First-principles data

Sr₈S₂Te₅Se (Immm) by HSE06 -> formation energy referenced to the Cmmm phases of Sr₄SSe₃ and Sr₄STe₃ 21.98 meV per atom